First-principles data

Task: estimate the r2SCAN meta-GGA result for a sheet of GeSbTe3.
Answer: D(E) averaged from about 0.4 eV below to about 0.4 eV above EF 0.477 states/eV per atom

Task: estimate the DFT (PBEsol) result for a neutral P vacancy defect (Vac_{P}) (site 4 of 5) in monoclinic B6P5As [Cm] (24-atom cell).
Answer: total magnetic moment per cell 1 μ_B and maximum local spin moment 0.125 μ_B

Task: estimate the r2SCAN meta-GGA result for a neutral native F interstitial (F_{i}) in trigonal KLiRhF6 [P312] (27-atom cell).
Answer: total magnetic moment per cell 4 μ_B and maximum local spin moment 0.804 μ_B

Task: estimate the DFT (PBEsol) result for Zr-site Hf (Hf_{Zr}) in tetragonal Mg2ZrRh4Ge [P4/mmm] (1 in 4).
Answer: substitutional energy -0.28 eV

Q: What does DFT (PBEsol) give for In-site Sn (Sn_{In}) (site 6 of 6) in triclinic IrIn6Se2S [P1] (16.7% Sn)?
A: The D(E) averaged from about 0.4 eV below to about 0.4 eV above EF is 0.192 states/eV per atom.

Task: estimate the MACE-MPA-0 (machine-learned potential) result for a neutral Mg vacancy in BaSrMg4 [F-43m] (24-atom cell, from the pure elements).
Answer: E_f 0.82 eV

Task: estimate the RS-DDH result for In3Al3P5As [P1].
Answer: calculated largest Eg near the Fermi energy 2.206 eV and calculated HOMO-LUMO gap 2.206 eV

Task: estimate the HSE06 hybrid DFT result for the (001) surface of Ni8Sn2Sb [Immm] (10.9 Å film).
Answer: D(E) averaged from about 0.2 eV below to about 0.2 eV above EF 0.380 states/eV per atom

Q: What does MACE-MPA-0 (machine-learned potential) give for CoNi2Zn [R-3m]?
A: The E_f is -0.04 eV atom⁻¹.

Q: What does PET-OMat-S (machine-learned potential) give for the hexagonal diindium selenide(0001) surface [P6_3/mmc] (16.9 Å film)?
A: The surface energy per unit area is 0.17 J m⁻².

Q: What does r2SCAN meta-GGA give for cubic Pt3In7 [Im-3m]?
A: The D(E) averaged from about 0.4 eV below to about 0.4 eV above EF is 0.239 states/eV per atom.

Q: What does HISS give for orthorhombic CaAg2Sn [Pmmn]?
A: The D(E) averaged from about 0.2 eV below to about 0.2 eV above EF is 0.135 states/eV per atom.

Task: estimate the r2SCAN meta-GGA result for S substituting for As (next to 1 Al and 3 Ga) in Ga2AlN2As [P3m1] (25% S) (remark: doubtful: the cells may differ in a second way, such as a distortion that only some of them made, so their differences needn't come from the stated change).
Answer: D(E) averaged from about 0.4 eV below to about 0.4 eV above EF 0.128 states/eV per atom

Q: What does DFT (PBEsol) give for the hexagonal YbCuSb(11-20) surface [P6_3mc] (6.7 Å film)?
A: The average nearest-neighbour interatomic distance is 2.750 Å, the vertical distance between the film's topmost and bottommost nuclei is 4.771 Å and the minimum distance between any two atoms is 2.614 Å.

Q: What does DFT (PBEsol) give for Al-site Ga (Ga_{Al}) (next to 12 Sc) in monoclinic Sc5Al3 [C2/m] (1 in 12) (remark: doubtful: it relaxed to a cell whose proportions differ from the given one's by over 8%)?
A: The substitutional energy is -0.32 eV.

Q: What does HSE06 hybrid DFT give for a neutral Se vacancy defect (Va_{Se}) (site 4 of 4) in orthorhombic Mo3VSe8 [Imm2] (24-atom cell)?
A: The total magnetic moment per cell is 1.999 μ_B and the maximum local spin moment is 1.575 μ_B.